According to r2SCAN with HSE06's shift, amorphous Si60Ba40 oxide (remark: a learned potential made the glass) has a calculated Tauc gap of 6.06 eV and a refractive index at 633 nm of 1.642.
According to r2SCAN with HSE06's shift, amorphous Si78Ca22 oxynitride with 62% N (remark: a learned potential made the glass) has a calculated Tauc gap of 4.87 eV and a refractive index at 633 nm of 1.891.
According to r2SCAN with HSE06's shift, glassy Zr$_{0.4}$Hf$_{0.3}$Si$_{0.3}$O$_{2}$ (remark: a learned potential made the glass) has a calculated Tauc gap of 5.47 eV and a refractive index at 633 nm of 1.946.
At the r2SCAN with HSE06's shift level, glassy S$_{0.43}$Ge$_{0.38}$Sb$_{0.19}$ (remark: a learned potential made the glass; this method failed a lab check: Tauc gap, between like materials) shows a calculated Tauc gap of 0.575 eV.
At the r2SCAN with HSE06's shift level, glassy Si$_{0.59}$P$_{0.27}$Al$_{0.14}$O$_{2.06}$ (remark: a learned potential made the glass) shows a calculated Tauc gap of 7.56 eV and a refractive index at 633 nm of 1.490.
At the r2SCAN with HSE06's shift level, amorphous Si39Bi33Pb28 oxide (remark: a learned potential made the glass) shows a calculated Tauc gap of 3.83 eV and a refractive index at 633 nm of 2.031.
According to r2SCAN with HSE06's shift, amorphous Sn42In32Ge26 oxide (remark: a learned potential made the glass) has a calculated Tauc gap of 2.43 eV and a refractive index at 633 nm of 2.027.
At the r2SCAN with HSE06's shift level, glassy Hf$_{0.9}$Ge$_{0.05}$Te$_{0.05}$O$_{x}$ (remark: a learned potential made the glass) shows a calculated Tauc gap of 4.87 eV and a refractive index at 633 nm of 2.085.